Simulation summary

| crystal | space group | system | theory | result | measured |
|---|---|---|---|---|---|
| hexagonal lithium potassium sulphate | - | - | r²SCAN | static dielectric constant κ 5.2 | - |
| Hg2SnF6 | P-1, no. 2 | - | rev-vdW-DF2 | volume 16.9 Å3/atom | - |
| CoIrB2 | P-6m2 | - | r²SCAN | density 12.18 g/cm3; energy of cohesion 6.26 eV per atom; N(E_F) 0.199 per eV per atom | - |
| K2ZnTiSe4 | C222, no. 21 | - | r²SCAN+rVV10 | formation energy from the elements -1.24 eV per atom | - |
| ScGaO3 | R3c | temperature: 300 | PBEsol | proportion of heat-carrying phonon scattering caused by 4-phonon interactions at 300 K (Peierls-Boltzmann equation, DFT-PBEsol) 5 %; MFP above which phonons contribute half of κ_L at 300 K from the Boltzmann transport equation with PBEsol 43.7 nm | - |
| AcBi2O4Br | P4/mmm, no. 123 | - | r²SCAN | total magnetic moment per atom 0.00 μB/atom | - |
| Cs2(NO3)F | Cm | - | at 0 K, r²SCAN | max. clamped EO coefficient r_ij 2.29 pm/V; clamped Pockels figure of merit n³r maximised over direction 8.0 pm/V; maximum ratio of clamped n³r to the dielectric constant in the field direction 1.25 pm/V | - |
| Pb2PoSe | R-3m, no. 166 | - | derived from perturbation theory for the dielectric response (r²SCAN) | maximum principal refractive index n_max 5.06; average transverse effective charge of lead 5.63 e | - |
| GeSiO4 | I-4, no. 82 | - | PBEsol | volume 15.4 Å3/atom | - |
| AgCdScI6 | P312 | - | HSE06 | computed E_g 1.91 eV | - |
| B6Bi | Pm-3m, no. 221 | - | r²SCAN | computed E_g 0.00 eV | - |
| ZrGeTe4 | Cmc21 | - | a calculation of effective masses (r²SCAN on HSE06+D3's structure, without spin-orbit coupling) | lowest hole effective mass in any crystal direction 0.32 m0; maximum eigenvalue of the hole effective-mass tensor 0.82 m0; splitting between the top two valence bands at the VBM 0.25 eV; minimum energy separation to the next conduction band for states near the CBM 0.00 eV; smallest separation ΔE_min to the next band for near-edge hole states 0.14 eV | - |
| rock-salt cesium fluoride | Fm-3m, no. 225 | - | r²SCAN | density 4.65 g/cm3; E_hull (compound itself excluded from the hull) -352 meV per atom; energy of cohesion 3.64 eV per atom | density 4.627 g/cm³ (NaCl structure), cohesive energy 169 kcal/mol (six-coordinate structure) |
| LiMnSb | P4/nmm, no. 129 | - | r²SCAN | density 4.84 g/cm3; E_hull (compound itself excluded from the hull) -77 meV per atom; energy of cohesion 2.97 eV per atom | - |
| InSn2Br5 | I4/mcm | - | HSE06 | computed E_g 2.96 eV | - |
| Ag3GeS3Cl | P21, no. 4 | - | r²SCAN+rVV10, an upper bound | barrier height ΔE for switching the polarization from +P to −P 100.6 meV per atom | - |
| Zr6RuSb2 | I4/mmm, no. 139 | - | r²SCAN | density 7.22 g/cm3; E_hull (compound itself excluded from the hull) 197 meV per atom; energy of cohesion 5.53 eV per atom; N(E_F) 0.47 per eV per atom | - |
| CsSnSb | Imm2, no. 44 | - | r²SCAN+rVV10 | volume 40.4 Å3/atom | - |
| Ca3GeS4 | R3m, no. 160 | - | r²SCAN+rVV10 | volume 22.7 Å3/atom | - |
| calcite-type cadmium carbonate | - | - | r²SCAN, averaged at 300 K | average effective mass of holes 1.83 m0 | - |
| wurtzite-derived beryllium silicon nitride | - | - | HSE06 | computed smallest direct gap 6.63 eV | - |
| Cs2TeS3 | P21/c, no. 14 | - | r²SCAN+rVV10 | volume 36.5 Å3/atom | - |
| cesium hexabromopalladate (Cs2PdBr6) | I4/mmm, no. 139 | - | r²SCAN+rVV10 | volume 32.3 Å3/atom | - |
| Na2ZrBr6 | P-31m, no. 162 | - | HSE06 | computed E_g 3.78 eV | - |